Calculated properties

compound, method, interface energy per unit area [J/m2]
film of Os on β-Ga₂O₃ (-201), r²SCAN, 3.56
film of Ti₃Pt₅ on ZnO (000-1), r²SCAN, 0.42
film of YB₁₂ on ZnO (000-1), r²SCAN, -2.06
film of W₂B on GaP (100), r²SCAN, 1.23
film of NbNi₃ on 6H-SiC (0001), r²SCAN, 1.59
film of CoGa on Cd₂SeTe (001), r²SCAN, 0.85
NbPt2 on Si(110), r²SCAN, -0.37
Sc3In on 3C-SiC(001), r²SCAN, 1.17
film of Cr on Cd₂SeTe (110), r²SCAN, 1.56
film of VNi₂Ga on 4H-SiC (000-1), r²SCAN, 1.58
film of PtSn₂ on GaN (000-1), r²SCAN, 1.49
Ag3In on 6H-SiC(0001), r²SCAN, 1.79